Calculated properties

Si<sub>13</sub>C [Imm2, No. 44] | AM05 | computed energy gap between occupied and unoccupied states 0.000 eV
MgZnS2 [Pmn21], (100) surface, 11.7 Å film | HSE06 | computed smallest direct gap 4.041 eV
lanthanum cobalt nickel phosphide (LaCoNiP<sub>2</sub>) [I-4m2, No. 119], (100) slab, t<sub>film</sub> = 5.7 Å | r2SCAN+rVV10 | near-Fermi-level density of states (DOS, window half-width ≈ 0.2 eV) 0.425 states/eV per atom | spin polarization near the Fermi level -8.84 %
famatinite-type Cu<sub>3</sub>SbSe<sub>4</sub>, In on the Sb site (In<sub>Sb</sub>), 1 of 4 replaced | r2SCAN | a-axis lattice constant 5.647 angstrom | unit-cell parameter c 11.29 angstrom | mean dopant–neighbour distance over the 4 closest atoms 2.594 angstrom | relative change in volume per atom -0.598 %